Calculated properties

formula & system & functional & remark & result \\
\hline
rearranged form of fluorinated hexagonal La2O3(0001), with F, after replacing 1.7 O per nm² by 2 F each & reaction O(surface) + F2(g) → 2 F(surface) + 1/2 O2(g), 1.20 nm² cell & HSE06//r2SCAN+rVV10 & not checked against measurements & mean differential reaction energy over the range from zero to this coverage -5.07 eV \\
clean (100) surface of cubic TaN after uptake of 2.6 F atoms/nm² & reaction 1/2 F2(g) → F(surface), lateral cell area of 0.77 nm² & RPBE//r2SCAN+rVV10 & not checked against measurements; the starting surface has a lower form & mean differential reaction energy over the range from zero to this coverage -4.32 eV; mean energy of reaction for raising the coverage from 1.3 per nm² to this value -4.29 eV \\
HBr/GaAs(110) (0.7 molecules nm⁻² adsorbed on the clean surface) & reaction HBr(g) → HBr(surface, split or whole), lateral cell area of 1.35 nm² & HSE06//r2SCAN+rVV10 & r2SCAN+rVV10 missed its lab check on metals & mean differential reaction energy over the range from zero to this coverage -1.19 eV \\
reorganized form of the bare monoclinic ZrO2 (001) facet after HCl adsorption to a coverage of 11.2 nm⁻² & reaction HCl(g) → HCl(surface, split or whole), lateral cell area of 1.07 nm² & RPBE//r2SCAN+rVV10 & not checked against measurements; a rebuilt layer, which a real surface needn't reach & mean differential reaction energy over the range from zero to this coverage -0.51 eV; mean energy of reaction for raising the coverage from 8.4 per nm² to this value -0.10 eV \\
bare 2×2-reconstructed Si(111) containing adatoms and rest atoms, following bromine adsorption to 10.4 × 10¹⁴ cm⁻² & reaction 1/2 Br2(g) → Br(surface), lateral cell area of 1.53 nm² & HSE06//r2SCAN+rVV10 & r2SCAN+rVV10 missed its lab check on metals; a rebuilt layer, which a real surface needn't reach & mean differential reaction energy over the range from zero to this coverage -1.83 eV; mean energy of reaction for raising the coverage from 7.8 per nm² to this value -0.93 eV \\
surface obtained from clean α-Al2O3(0001) by exchanging 5.1 O/nm² for 2 Cl apiece & reaction O(surface) + 2 HCl(g) → 2 Cl(surface) + H2O(g), lateral cell area of 1.37 nm² & r2SCAN+rVV10 & not checked against measurements; a rebuilt layer, which a real surface needn't reach & mean energy of reaction for raising the coverage from 2.9 per nm² to this value 0.16 eV \\
F-covered Nb(110) at a coverage of 1.1 F atoms/nm², starting from the clean surface & reaction 1/2 F2(g) → F(surface), lateral cell area of 0.92 nm² & r2SCAN+rVV10 & this method missed its lab check & mean differential reaction energy over the range from zero to this coverage -5.07 eV \\
Cl-covered Au(111) at a coverage of 3.4 Cl atoms/nm², starting from the clean surface & reaction Cl(g) → Cl(surface), lateral cell area of 0.87 nm² & r2SCAN+rVV10 & this method missed its lab check & mean differential reaction energy over the range from zero to this coverage -2.61 eV \\